First-principles data

PBEsol gives LiMgAsO4 (I-4) (remark: doubtful) a mh* (harmonic average over directions) of 4.222 mₑ. PBEsol predicts that LiS (I4/mmm) has a mh* (harmonic average over directions) of 0.775 mₑ.